Computed values

Formula	Symmetry	Theory	Result
orthorhombic CaCl₄Na₂	Imma, orthorhombic	the learned potential PET-MAD, at its own relaxed structure and not DFT's	relaxed volume (MLIP only) 27.36 Å^3/atom; formation energy (MLIP relaxation, no DFT) -2.364 eV atom⁻¹; E_hull (ML potential only, no DFT relaxation) 13 meV atom⁻¹
cubic Cl₆MnRb₂	Fm3̄m, cubic	a test of r²SCAN+U+rVV10's magnetic order (no splitting calculated)	mean AM spin splitting at the HSE06 level 0.000 eV
rhombohedral BC₂LuMg	R3m, rhombohedral	r2SCAN	cell volume per atom 14.8 Å^3/atom
orthorhombic Ga₄LuYb	Pmmn, orthorhombic	r2SCAN	crystallographic density Dx 8.90 g/cm3; energy relative to competing phases 23 meV atom⁻¹; cohesive energy of the solid 3.58 eV atom⁻¹; total density of states (TDOS) at EF 0.49 per eV per atom